* Ta2WMoO11 (R3m), sheet, 2 layers: HLE17 CBM effective mass 0.66 m0
* AsB2Ga4N4P (Cm): r2SCAN meta-GGA CBM effective mass 0.23 m0
* BiGeTe3 (P-31m), sheet, 1 layer: HSE06+D3(BJ) CBM effective mass 0.12 m0
* Au2BrI (P42cm), sheet, 4 layers: optB88-vdW (remark: doubtful: the gap is so narrow that the bands may be inverted) CBM effective mass 1.04 m0
* Ag2HfS8Sc2Zr (C2/m): r2SCAN meta-GGA CBM effective mass 0.36 m0
* BiIn2O8Sb (Immm): r2SCAN meta-GGA (remark: doubtful: the gap is so narrow that the bands may be inverted) CBM effective mass 0.16 m0
* Hf2S3Se3Zr (Cm): DFT-LDA (remark: doubtful) CBM effective mass 0.53 m0
* Rb5CuBiSb (R3m): TASK CBM effective mass 0.27 m0
* SiO2 (silicon dioxide) (P1): DFT (PBEsol) CBM effective mass 0.59 m0 [experiment: SiO2 (amorphous): electron mass = 0.5 m_e (film, tunnelling effective mass, thermally grown thin oxide, Fowler-Nordheim tunnelling)]
* Ba5Nb3O15Ta (P3m1): r2SCAN meta-GGA CBM effective mass 1.02 m0
* Mg3HgSe4 (Cm): r2SCAN meta-GGA CBM effective mass 0.15 m0
* LaNa2SbTe4 (P2/m): r2SCAN+D3(BJ)-ATM CBM effective mass 0.25 m0
* Br2IInK (P1): DFT (PBEsol) (remark: doubtful) CBM effective mass 0.34 m0
* ClCs2N3 (P4/mbm): r2SCAN meta-GGA CBM effective mass 0.74 m0
* SnAt2 (P63mc), sheet, 1 layer: N12-SX CBM effective mass 0.19 m0
* MgGe2I6 (C2/m): rVV10 CBM effective mass 0.40 m0